Calculated properties

ZnAl2Te3Se in P1 by r²SCAN+rVV10 => electron density of states mass 0.25 m_e, effective density of conduction states at 300 K 3.1e+18 per cm³, distance to the next conduction band 0.99 eV, hole mass 0.64 m_e, hole density of states mass 1.9 m_e, effective density of valence states at 300 K 6.8e+19 per cm³
Cs2TlCa2F7 in I4/mmm by r2SCAN => electron density of states mass 2.6 m_e, effective density of conduction states at 300 K 1.1e+20 per cm³, distance to the next conduction band 0.99 eV, hole mass 2.5 m_e, hole density of states mass 5.1 m_e, effective density of valence states at 300 K 2.9e+20 per cm³
AgZnGaSe3 in Cm by r²SCAN+rVV10 => electron density of states mass 0.11 m_e, effective density of conduction states at 300 K 8.8e+17 per cm³, distance to the next conduction band 1.85 eV, hole mass 0.75 m_e, hole density of states mass 1.9 m_e, effective density of valence states at 300 K 6.4e+19 per cm³
RbNaIrCl6 in P312 by r²SCAN+rVV10 => electron density of states mass 8.4 m_e, effective density of conduction states at 300 K 6.1e+20 per cm³, distance to the next conduction band of its spin 2.22 eV, hole mass 8.8 m_e, hole density of states mass 9.1 m_e, effective density of valence states at 300 K 6.9e+20 per cm³
Co(BF4)F in C2/c by r²SCAN+U => electron density of states mass 44 m_e, effective density of conduction states at 300 K 7.2e+21 per cm³, distance to the next conduction band of its spin 0.00 eV, hole mass 8.4 m_e, hole density of states mass 18 m_e, effective density of valence states at 300 K 2e+21 per cm³
Rb2LiAlP2 in Ibam by r²SCAN+rVV10 => electron density of states mass 0.91 m_e, effective density of conduction states at 300 K 2.2e+19 per cm³, distance to the next conduction band 0.00 eV, hole mass 1.9 m_e, hole density of states mass 3.7 m_e, effective density of valence states at 300 K 1.8e+20 per cm³
NaV2O6H in C2/c by r2SCAN => electron density of states mass 5.6 m_e, effective density of conduction states at 300 K 3.4e+20 per cm³, distance to the next conduction band 0.00 eV, hole mass 14 m_e, hole density of states mass 15 m_e, effective density of valence states at 300 K 1.5e+21 per cm³
C6H18F4O2P2Si in P21/c by r²SCAN+rVV10 => electron density of states mass 0.63 m_e, effective density of conduction states at 300 K 1.3e+19 per cm³, distance to the next conduction band 0.54 eV, hole mass 29 m_e, hole density of states mass 16 m_e, effective density of valence states at 300 K 1.6e+21 per cm³
K2BeSnS4 in I-4 by r²SCAN+rVV10 => electron density of states mass 0.57 m_e, effective density of conduction states at 300 K 1.1e+19 per cm³, distance to the next conduction band 1.17 eV, hole mass 0.93 m_e, hole density of states mass 0.92 m_e, effective density of valence states at 300 K 2.2e+19 per cm³
Sr3CoON2 in P4/mmm by r2SCAN => electron density of states mass 7.6 m_e, effective density of conduction states at 300 K 5.3e+20 per cm³, distance to the next conduction band of its spin 0.95 eV, hole mass 0.59 m_e, hole density of states mass 0.71 m_e, effective density of valence states at 300 K 1.5e+19 per cm³
LiCaBiCl6 in P-31c by r²SCAN+rVV10 => electron density of states mass 4.0 m_e, effective density of conduction states at 300 K 2e+20 per cm³, distance to the next conduction band 0.00 eV, hole mass 7.8 m_e, hole density of states mass 15 m_e, effective density of valence states at 300 K 1.5e+21 per cm³
Li6BiSb in R-3m by r2SCAN => electron density of states mass 0.77 m_e, effective density of conduction states at 300 K 1.7e+19 per cm³, distance to the next conduction band 1.50 eV, hole mass 0.34 m_e, hole density of states mass 2.0 m_e, effective density of valence states at 300 K 7.1e+19 per cm³
Mg3TeO6 in R3 by r2SCAN => electron density of states mass 0.47 m_e, effective density of conduction states at 300 K 8.1e+18 per cm³, distance to the next conduction band 4.45 eV, hole mass 7.0 m_e, hole density of states mass 17 m_e, effective density of valence states at 300 K 1.7e+21 per cm³
Li2ZnMn3O8 in P213 by r²SCAN+U => electron density of states mass 1.7 m_e, effective density of conduction states at 300 K 5.4e+19 per cm³, distance to the next conduction band of its spin 0.00 eV, distance to the conduction bottom of the other spin 0.82 eV, hole mass 14 m_e, hole density of states mass 12 m_e
Tl2HgSnTe4 in I-42m by r²SCAN+rVV10 => electron density of states mass 0.40 m_e, effective density of conduction states at 300 K 6.3e+18 per cm³, distance to the next conduction band 1.76 eV, hole mass 0.42 m_e, hole density of states mass 0.48 m_e, effective density of valence states at 300 K 8.3e+18 per cm³
Na2PbGeCl6 in R3 by r²SCAN+rVV10 => electron density of states mass 5.0 m_e, effective density of conduction states at 300 K 2.8e+20 per cm³, distance to the next conduction band 0.00 eV, hole mass 1.1 m_e, hole density of states mass 1.1 m_e, effective density of valence states at 300 K 2.8e+19 per cm³
Ca2V3O8 in C2/m by r²SCAN+U => electron density of states mass 1.5 m_e, effective density of conduction states at 300 K 4.8e+19 per cm³, distance to the next conduction band of its spin 0.48 eV, distance to the conduction bottom of the other spin 0.67 eV, hole mass 4.3 m_e, hole density of states mass 5.0 m_e
AgGe2BO6 in C2/c by r2SCAN => electron density of states mass 0.40 m_e, effective density of conduction states at 300 K 6.3e+18 per cm³, distance to the next conduction band 1.56 eV, hole mass 17 m_e, hole density of states mass 24 m_e, effective density of valence states at 300 K 2.9e+21 per cm³
Sr(NO2)2·H2O in P21 by r2SCAN => electron density of states mass 12 m_e, effective density of conduction states at 300 K 9.9e+20 per cm³, distance to the next conduction band 0.00 eV, hole density of states mass 21 m_e, effective density of valence states at 300 K 2.3e+21 per cm³, distance to the next valence band 0.00 eV
In(SH)S in Pmn21 by r2SCAN => electron density of states mass 0.21 m_e, effective density of conduction states at 300 K 2.5e+18 per cm³, distance to the next conduction band 2.16 eV, hole mass 1.4 m_e, hole density of states mass 2.2 m_e, effective density of valence states at 300 K 8.2e+19 per cm³
KTlMnCl4 in P21/m by r²SCAN+U+rVV10 => electron density of states mass 1.2 m_e, effective density of conduction states at 300 K 3.3e+19 per cm³, distance to the next conduction band of its spin 0.15 eV, hole mass 13 m_e, hole density of states mass 10 m_e, effective density of valence states at 300 K 8e+20 per cm³
KNa2Ag3Cl6 in C2/m by r²SCAN+rVV10 => electron density of states mass 0.38 m_e, effective density of conduction states at 300 K 5.8e+18 per cm³, distance to the next conduction band 1.66 eV, hole mass 2.4 m_e, hole density of states mass 3.4 m_e, effective density of valence states at 300 K 1.6e+20 per cm³
Ca2Fe3Sb(PO4)6 in R3 by r²SCAN+U => electron density of states mass 21 m_e, effective density of conduction states at 300 K 2.4e+21 per cm³, distance to the next conduction band of its spin 0.00 eV, distance to the conduction bottom of the other spin 0.10 eV, hole mass 2.6 m_e, hole density of states mass 2.3 m_e
ordered K0.5Li0.5InBr4 in I-4m2 by r²SCAN+rVV10 => electron density of states mass 0.43 m_e, effective density of conduction states at 300 K 7.1e+18 per cm³, distance to the next conduction band 1.01 eV, hole mass 3.7 m_e, hole density of states mass 9.1 m_e, effective density of valence states at 300 K 6.9e+20 per cm³